The (10-11) face of ordered ScPt2Ga0.5Al0.5 (P-3m1) (terminated by half a plane of Al over Sc) was studied in r²SCAN, where its surface energy equals 1.65 J/m2. The (211) face of MgIn2S4 (Fd-3m) (terminated by half a plane of In2S4 over S) was studied in r²SCAN, where its surface energy equals 0.63 J/m2. Within r2SCAN+rVV10, the (110) face of CaCl2 (P42/mnm) (terminated by Cl over Ca2Cl2) is found to have a surface energy of 0.36 J/m2. The (100) face of CoIrP (F-43m) (terminated by half a plane of P over CoIr) was studied in r²SCAN, where its surface energy equals 2.20 J/m2.